Calculated properties

Pt5ZnSe [P4/mmm] was studied in HSEsol, where its density of electronic states g(E) within roughly 0.2 eV on either side of the Fermi level equals 0.136 states/eV per atom.